DFT results

Within HSE06, KSrSCl [R3m, #160] (remark: doubtful) is found to have a m_h* (harmonic average over directions) of 1.685 m0.

SrGaAlTeSe₃ [Aem2, #39] was studied in r2SCAN+D3(BJ)-ATM+SOC, where its m_h* (harmonic average over directions) equals 0.758 m0.